crystal; system; functional; remark; E(N moved into electrode) − E(N on its original site) [eV]; defect-induced change in total Bader electron population of the bottom electrode's host atoms; Bader electron transfer from the defect to the top electrode atoms; Bader charge, displaced N atom [e]; depth of the moved N inside the electrode, from its first metal plane [Å]
a shorted capacitor of wurtzite Al0.67Sc0.33N (0001) between W(110) electrodes; 8 cation planes thick, ordered alloy with zigzag chains of the rarer cation, bcc W strained to fit the film, abrupt single-domain model, polarized from bottom to top, with one N moved from the film's outermost layer into the electrode at the bottom interface, one per 83 Å², neutral cell; r2SCAN+rVV10; not checked against measurements; 2.08; -0.07; -0.04; -1.46; 1.01